With r²SCAN, we obtain for F occupying the oxygen site in a-InGaZnO₄ cooled from the melt at 3 K/ps (oxygen site, original nearest neighbors: Zn 1.99 Å, In 2.03 Å, In 2.05 Å) (remark: a learned potential made the glass; not checked against measurements; one site in one model) a Fermi level, counted upwards from the conduction band minimum, at which the ion takes two electrons and parts into a neutral O vacancy and a distant ion (charge +1) of 0.48 eV.
Calculations on one F atom replacing one O atom in amorphous In-Zn oxide (In:Zn atomic ratio 1:2) (O site originally coordinated by three Zn atoms at 1.86, 1.90 and 1.90 Å) with r²SCAN (remark: a learned potential made the glass; not checked against measurements; one site in one model) yield a Fermi level, counted upwards from the conduction band minimum, at which the ion takes two electrons and parts into a neutral O vacancy and a distant ion (charge +1) of 0.60 eV.
With HSE06 (relaxed in HSE06), we obtain for F on O's site in amorphous In-Ga oxide (In:Ga = 1:5) (at an O site originally bonded to Ga at 1.87 Å, Ga at 1.94 Å, In at 2.16 Å) (remark: a learned potential made the glass; not checked against measurements; one site in one model) a Fermi level, counted upwards from the conduction band minimum, at which the ion takes two electrons and parts into a neutral O vacancy and a distant ion (charge +1) of 0.33 eV.
Calculations on F occupying the oxygen site in amorphous 1:1:4 In-Ga-Zn oxide (O site originally coordinated by three Zn at 1.91, 1.95 and 1.96 Å and one In at 2.18 Å) with HSE06 (relaxed in HSE06) (remark: a learned potential made the glass; not checked against measurements; one site in one model) yield a Fermi level, counted upwards from the conduction band minimum, at which the ion takes two electrons and parts into a neutral O vacancy and a distant ion (charge +1) of 0.65 eV.
Calculations on one F atom replacing one O atom in amorphous In-Ga oxide (In:Ga atomic ratio 3:1) (site average) with DD-PBE0 (remark: a learned potential made the glass; not checked against measurements; the sites that gave a value needn't be typical; some of the neutral vacancies are shallow in r2SCAN, and may ionise in a larger cell) yield a Fermi level, counted upwards from the conduction band minimum, at which the ion takes two electrons and parts into a neutral O vacancy and a distant ion (charge +1) of 0.64 eV.
Calculations on F on O's site in amorphous In-Ga-Zn oxide (In:Ga:Zn = 1:4:1) (at an O site originally bonded to Ga at 1.83 Å, Ga at 1.92 Å, Ga at 2.15 Å) with DD-PBE0 (remark: a learned potential made the glass; not checked against measurements; one site in one model) yield a Fermi level, counted upwards from the conduction band minimum, at which the ion takes two electrons and parts into a neutral O vacancy and a distant ion (charge +1) of -0.22 eV.
Calculations on substitutional Cl at the O site in amorphous Ga₂O₃ (O site, d(O–Ga) = 1.86, 1.94, 2.05, 2.08 Å in the pristine structure) with HSE06 (relaxed in HSE06) (remark: a learned potential made the glass; not checked against measurements; one site in one model; includes a lasting rearrangement of the glass; a lower form of another sort isn't counted) yield a Fermi level, counted upwards from the conduction band minimum, at which the ion takes two electrons and parts into a neutral O vacancy and a distant ion (charge +1) of -0.47 eV.
With r²SCAN, we obtain for Cl occupying the oxygen site in amorphous 2:3:1 In-Ga-Zn oxide (on the O site with neighbors Ga (1.88 Å), Ga (2.02 Å), Zn (2.12 Å) and In (2.22 Å) in the pristine host) (remark: a learned potential made the glass; not checked against measurements; one site in one model; includes a lasting rearrangement of the glass) a Fermi level, counted upwards from the conduction band minimum, at which the ion takes two electrons and parts into a neutral O vacancy and a distant ion (charge +1) of 0.65 eV.
Calculations on F on O's site in amorphous In-Ga-Zn oxide (In:Ga:Zn = 1:2:1) (at an O site originally bonded to Ga at 1.85 Å, Ga at 1.86 Å, In at 2.22 Å) with r²SCAN (remark: a learned potential made the glass; not checked against measurements; one site in one model) yield a Fermi level, counted upwards from the conduction band minimum, at which the ion takes two electrons and parts into a neutral O vacancy and a distant ion (charge +1) of 0.91 eV.
Calculations on F on O's site in amorphous In-Ga-Zn oxide (In:Ga:Zn = 2:1:2) (at an O site originally bonded to Ga at 1.78 Å, Ga at 1.91 Å, In at 2.15 Å) with HSE (remark: a learned potential made the glass; not checked against measurements; one site in one model) yield a Fermi level, counted upwards from the conduction band minimum, at which the ion takes two electrons and parts into a neutral O vacancy and a distant ion (charge +1) of 0.67 eV.
Calculations on one F atom replacing one O atom in amorphous In-Zn oxide (In:Zn atomic ratio 1:3) (site average) with HSE (remark: a learned potential made the glass; not checked against measurements; the sites that gave a value needn't be typical; some of the neutral vacancies are shallow in r2SCAN, and may ionise in a larger cell) yield a Fermi level, counted upwards from the conduction band minimum, at which the ion takes two electrons and parts into a neutral O vacancy and a distant ion (charge +1) of 0.86 eV.
With HSE, we obtain for substitutional F at the O site in amorphous In₂O₃ (O site originally coordinated by three In atoms at 2.09, 2.10 and 2.17 Å) (remark: a learned potential made the glass; not checked against measurements; one site in one model) a Fermi level, counted upwards from the conduction band minimum, at which the ion takes two electrons and parts into a neutral O vacancy and a distant ion (charge +1) of 1.28 eV.
With r²SCAN, we obtain for Cl on O's site in amorphous In-Ga oxide (In:Ga = 1:1) (mean over sites) (remark: a learned potential made the glass; not checked against measurements; the sites that gave a value needn't be typical) a Fermi level, counted upwards from the conduction band minimum, at which the ion takes two electrons and parts into a neutral O vacancy and a distant ion (charge +1) of 0.80 eV.
With HISS, we obtain for Cl occupying the oxygen site in amorphous 5:1:3 In-Ga-Zn oxide (fourfold O site in the pristine host, with Zn at 2.10 Å and In at 2.10, 2.12 and 2.33 Å) (remark: a learned potential made the glass; not checked against measurements; one site in one model; includes a lasting rearrangement of the glass) a Fermi level, counted upwards from the conduction band minimum, at which the ion takes two electrons and parts into a neutral O vacancy and a distant ion (charge +1) of 0.70 eV.
With r²SCAN, we obtain for F on O's site in amorphous In-Ga-Zn oxide (In:Ga:Zn = 5:1:6) (at an O site originally bonded to In at 2.14 Å, In at 2.20 Å, In at 2.21 Å) (remark: a learned potential made the glass; not checked against measurements; one site in one model) a Fermi level, counted upwards from the conduction band minimum, at which the ion takes two electrons and parts into a neutral O vacancy and a distant ion (charge +1) of 0.81 eV.
Calculations on Cl occupying the oxygen site in amorphous 1:3:6 In-Ga-Zn oxide (O site with bonds of 1.85 Å to Ga, 1.96 and 2.05 Å to Zn and 2.63 Å to In before substitution) with HSE (remark: a learned potential made the glass; not checked against measurements; one site in one model) yield a Fermi level, counted upwards from the conduction band minimum, at which the ion takes two electrons and parts into a neutral O vacancy and a distant ion (charge +1) of 0.46 eV.